Computed values

| Crystal | Symmetry | Functional | Remark | Energy of mixing ΔE$_{mix}$ (reference states: KPd$_2$O$_3$ and NaPd$_2$O$_3$, both in space group R$\bar{3}$m) [meV/atom] |
|---|---|---|---|---|
| rhombohedral KNaPd$_4$O$_6$ | No. 160 | SCAN | doubtful: it includes the strain energy of another functional's geometry | 14.40 |